An ordered alloy with B on 1 of 8 In sites in indium monophosphide in F-43m (electrically neutral F-43m cell of In7BP8, tensile test along [111], fully relaxed apart from the imposed strain) was studied in DFT-r2SCAN (remark: the structure may change to another form before the highest stress), where its length of the most stretched B–P bond at 20.3% tensile strain equals 4.092 Å, its length of the most stretched B–P bond at 21.4% tensile strain equals 4.154 Å, its length of the most stretched B–P bond at 22.8% tensile strain equals 4.243 Å and its length of the most stretched B–P bond at 25.3% tensile strain equals 4.384 Å.